DFT results

Compound; Space group; Functional; Remark; Theoretical E_gap [eV]; experimental value
Sr2Au6Ge3 (strontium gold germanide); P-62m; r2SCAN; -; 0.00; -
C13H11CdCl2NO5; P2_1; HSE06; -; 4.07; -
ScHfTaO6 (scandium hafnium tantalum oxide); P4_2nm; r2SCAN; -; 3.98; -
CuP2Se6; C2/c; HSE06; -; 0.00; -
PrGeBO5; P31; HSE06; 4f levels left out; 6.04; -
Fr2AgGaCl6; Fm-3m; HSE06; -; 2.34; -
K2ZrCl4F2; C2/m; HSE06; -; 4.96; -
Rb2PaI5Cl; I4mm; HSE06; -; 3.24; -
WSb2S; C2/m; HSE06; -; 0.00; -
chalconatronite (Na2Cu(CO3)2·3H2O); -; r2SCAN+rVV10; -; 1.65; -
SrCa3Sb3 (strontium calcium antimonide); P2_13; r2SCAN+rVV10; -; 0.00; -
Ni2In-type calcium fluoride; -; GW (G0W0 from r2SCAN); -; 10.62; CaF2 (Fm-3m): band gap = 12.0 eV (298 K)